First-principles data

Formula	Symmetry	Case	Theory	Shortest Sb–As distance around Sb (×4) [Å]	Radial force constant k_r between Sb and each of its 4 nearest As neighbours [eV/Å²]
zinc-blende AlAs	F-43m	Sb on Al's site, charge +2	DFT-r2SCAN	2.62	6.0